DFT results

Calculations on Ge4SnTe5 (space group Immm) with r²SCAN (remark: without LO-TO splitting) yield a maximum zone-center phonon frequency (no LO-TO splitting) of 148 cm⁻¹.